Calculated properties

At the DFT (LDA) level, rhombohedral K3Ag3Bi2 (R-3m) shows an electron effective mass of 0.16 m0.
According to PBEsol+D4, orthorhombic Ca3SeC3 (Cmmm) has an electron effective mass of 0.36 m0.
At the DFT-r2SCAN level, orthorhombic SnZn4Se5 (Imm2) shows an electron effective mass of 0.72 m0.
According to DFT (LDA), orthorhombic ordered In0.5Al0.5S (Ima2) has an electron effective mass of 0.30 m0.
At the DFT (LDA) level, Hf2PtS4Se2 (P3m1) shows an electron effective mass of 0.44 m0.
At the DFT-PBEsol level, ScSeO3Cl (P21/m) (remark: doubtful) shows an electron effective mass of 1.52 m0.
According to mBEEF, tetragonal SrGaAlS4 (P4/nbm) has an electron effective mass of 0.45 m0.
According to DFT-PBEsol, orthorhombic scandium niobate (Pnc2) has an electron effective mass of 2.26 m0.